{"formula": "BiSbP2S2", "sg": "P1, #1", "xc": "optB88-vdW", "remark": "doubtful: the reference from which the result counts may be unsound", "energy of mixing ΔE_mix (reference states: SbPS and BiPS, both in space group P1) [meV/atom]": 0.713}